Computed values

formula	space group	case	method	remark	result
Mg5Pt3	I4/mcm	(101) surface, 9.4 Å film	HISS	-	electron work function 3.65 eV
Sb4SiSe4S4	Imm2	-	HSE06	-	median of the energy distribution of optical transitions 4.218 eV; ΔH_mix relative to Sb4SiSe8 (F-43m) and Sb4SiS8 (F-43m) 3.485 meV per atom
rhombohedral TaBiBa2O6	-	vanadium dopant on a Bi site, substituted fraction x = 1/4	r²SCAN	-	net spin magnetic moment per cell 2 Bohr magnetons; largest atomic spin magnetic moment 1.714 Bohr magnetons
Sn2Hf2S5Se3	#6	neutral Sn on the S site (site 2 of 5), 24-atom supercell, referenced to the pure elements	r²SCAN	doubtful: it includes the strain energy of another functional's geometry	defect formation enthalpy ΔHf 4.24 eV
V12Al3Ge	Pmmm	-	HSE06	-	electronic DOS in a window of about ±0.4 eV centered on the Fermi energy 0.772 states/eV per atom
TiPtSi	Pnma	Mn substituting for Pt, 1 in 8	MS2	-	calculated gap between the highest occupied and lowest unoccupied levels 0.000 eV
Rh5V3	#38	-	optB86b-vdW	-	electronic DOS in a window of about ±0.4 eV centered on the Fermi energy 1.034 states/eV per atom
ZnAgGd2	#123	(110) facet, 7.6 Å thick	PBEsol+U+SOC	-	net spin moment 3.78 Bohr magnetons per atom